Within DFT-r2SCAN, Ti6Ni7 in R-3m is found to have a mean density of states in a window of roughly ±0.4 eV centred on E_F of 1.022 states/eV per atom.
inverse spinel Co2NiO4 in Imma was studied in HSE12s, where its mean density of states in a window of roughly ±0.4 eV centred on E_F equals 0.000 states/eV per atom and its maximum local spin moment equals 2.629 Bohr magnetons.
N(B) in BLaMn2Si2 in P4/mmm (1 in 4) was studied in r2SCAN+rVV10, where its mean density of states in a window of roughly ±0.4 eV centred on E_F equals 0.387 states/eV per atom, its spin polarization around the Fermi energy equals -24.93 %, its net spin magnetic moment per cell equals 22.24 Bohr magnetons and its maximum local spin moment equals 2.970 Bohr magnetons.
Within r2SCAN+SOC, neutral V(Zn) (site 1 of 2) in intermetallic MgIr4Zn2Ga in P4/mmm (32-atom cell) is found to have a mean density of states in a window of roughly ±0.4 eV centred on E_F of 0.677 states/eV per atom.